Calculated properties

| formula | symmetry | system | functional | remark | surface energy [J/m2] | experiment |
|---|---|---|---|---|---|---|
| K3Cs | P63/mmc | (0001) facet | r2SCAN | - | 0.1 | - |
| Hg2Zr | P4/mmm | (310) facet | r2SCAN | - | 0.9 | - |
| In2SrBa2O6 | C2/m | (010) facet | r2SCAN | - | 0.8 | - |
| Cu5BaSi3 | Cmcm | (131) facet | r2SCAN | - | 1.1 | - |
| Hf4N | P-3m1 | (01-11) facet | r2SCAN | - | 1.9 | - |
| CaO | P63/mmc | (10-12) surface | r2SCAN | - | 1.4 | CaO (Fm-3m): mean surface energy 1.31 J/m² (296 K, total surface energy, heat of solution) |
| AlInRh2 | Fm-3m | (210) facet | r2SCAN+rVV10 | - | 2.0 | - |
| Hf8ON2 | C2/m | (11-1) facet | r2SCAN | - | 2.2 | - |
| Al2MnGeN4 | Pmn21 | (001) facet | r2SCAN | may be polar | 2.1 | - |
| Au4Ti2N | P-3m1 | (0001) facet | r2SCAN | - | 0.8 | - |
| Sm3BCN4 | Imm2 | (010) facet | r2SCAN | - | 1.6 | - |
| KRh2O4 | Pmmn | (010) surface | r2SCAN | - | 0.5 | - |
| Sc8Ag4Ga3Sn | P4/mmm | (100) surface | r2SCAN | - | 1.5 | - |
| Mo3MgN4 | P63mc | (10-11) facet | PBEsol | - | 2.2 | - |
| CdRb2O2 | Pbcn | (121) facet | r2SCAN+rVV10 | - | 0.6 | - |
| Mg2ZnBeTe4 | I-4 | (110) surface | r2SCAN | - | 0.4 | - |